LaF3(0001), ligand transfer F* + GaCl3 → Cl* + GaFCl2, which hands Cl to a top La atom (originally bonded to 9 F), 1.33 nm² cell | r²SCAN+rVV10 | net Bader charge on the reacting La atom at the saddle point: 2.35 e | net Bader charge on the reacting F atom at the saddle point: -0.79 e | net Bader charge on the reacting Ga atom at the saddle point: 1.83 e | net Bader charge on the reacting Cl atom at the saddle point: -0.73 e